DFT results

a shorted capacitor of wurtzite Al0.67Sc0.33N (0001) between Al(111) electrodes, 8 cation planes thick, ordered alloy with zigzag chains of the rarer cation, fcc Al strained to fit the film, abrupt single-domain model, with 1/3 O added for each outermost cation at its top interface, polarized toward the top interface, at the interface that the polarization points toward | r2SCAN+rVV10 (remark: not checked against measurements; an electrode reconstructed) | 2D density of Sc(film)···Al(electrode) close contacts 10.9 per nm² | minimum distance between Sc in the film and Al in the electrode 3.19 Å | mean contact distance d(Sc_film–Al_electrode) 3.22 Å